MoMnRhGe (F4̄3m, no. 216)
functional: DFT-r2SCAN
unscreened Drude plasma energy: 2.58 eV
position of the lowest plasmon resonance: 19.53 eV
solar-weighted absorptance of an optically thick sample: 47 %
VLT (10 nm film): 15 %
average interband dielectric loss factor ε″ over the 800–2500 nm band: 19